Calculated properties

LDA predicts that Lu-substituted m-phase ZrO2 (P21/c) with a Lu cation fraction of 6.25% and a compensating O-vacancy fraction of 1.56% (stress-free, Zr30Lu2O63 SQS supercell, one configuration) (remark: not checked against measurements) has an average high-frequency dielectric constant ε∞ of 5.21.

GGA-PBEsol predicts that monoclinic (P21/c) HfO2 with Gd on 12.5% of the cation sites and Ta on 12.5% of the cation sites (stress-free, one quasi-random Hf24Gd4Ta4O64 cell) (remark: not checked against measurements) has an average high-frequency dielectric constant ε∞ of 5.06.